Simulation summary

compound & space group & system & theory & remark & result \\
\hline
CoRhAl2 & P4/mmm & on the lattice of RuRhAl2 & GGA-PBEsol & - & average distance from each atom to its closest neighbor 2.573 angstrom; average nearest-neighbor distance at the 8-coordinate Co site 2.573 angstrom \\
cobalt distannide (CoSn$_{2}$) & I4/mcm, tetragonal & +1.5% biaxial strain in the (001) plane & GGA-PBEsol & - & mean density of states in a window of roughly ±0.2 eV centred on E$_{F}$ 0.491 states/eV per atom; elastic strain energy 5.925 meV per atom; mean in-plane stress σ$_{∥}$ (positive = tensile) 3.558 GPa \\
GeTiO3 & R-3 & - & rev-vdW-DF2 & - & calculated VBM–CBM gap 1.4 eV \\
MgCdSe$_{2}$ & R3m, rhombohedral & at 4.5 GPa & GGA-PBEsol & - & effective mass of electrons 0.13 m_0 \\
RuMoN2 & R-3m & at 6 GPa & GGA-PBEsol & - & atomic volume 9 Å^3/atom \\
NaAgFe$_{2}$O$_{3}$ & P2$_{1}$2$_{1}$2$_{1}$, orthorhombic & - & PBE+U & - & magnetic moment per atom 0.0 Bohr magnetons per atom \\
ScGe$_{2}$SbTe$_{5}$ & P3m1, trigonal & -0.5% uniaxial strain along [1-100] & rev-vdW-DF2 & - & elastic strain energy 0.160 meV per atom; uniaxial stress (tension positive) -0.328 GPa \\
NaNbN$_{2}$ & R$\bar{3}$m, rhombohedral & - & GW (G0W0@PBE) & - & calculated E$_{g}$^dir 2.057 eV \\
Tl$_{3}$NbSe$_{4}$ & I$\bar{4}$3m, cubic & on the lattice of Tl3VSe4 & GGA-PBE & - & hole effective mass (harmonic mean over directions) 0.669 m_0 \\
chromium phosphorus tetrasulfide (CrPS$_{4}$) & - & two-dimensional structure, -0.5% biaxial strain in its plane & GGA-PBEsol & - & average distance from each atom to its closest neighbor 2.105 angstrom; vertical height h between the lowest and highest atoms 3.654 angstrom; minimum first-shell coordination distance d$_{min}$ of Cr 2.361 angstrom; distance from Cr to its farthest first-shell neighbor 2.406 angstrom \\
MgSnZn$_{2}$O$_{4}$ & P$\bar{4}$2m, tetragonal & +1.6% uniaxial strain along [001], other dimensions held & HSE06@PBE & doubtful: the step to a band edge, which was taken from another method's bands, may not hold here & calculated VBM–CBM gap 1.5 eV \\
FeB-type titanium monosilicide & - & +1.5% uniaxial strain along [001] & r²SCAN & - & mean density of states in a window of roughly ±0.2 eV centred on E$_{F}$ 0.292 states/eV per atom \\